Computed values

a calculation of the electrons' pair interaction (RPA screening on LDA's bands, with Morel-Anderson retardation) gives CdI2-type TiTe2 a Coulomb repulsion μ* for phonons of 25 meV of 0.12.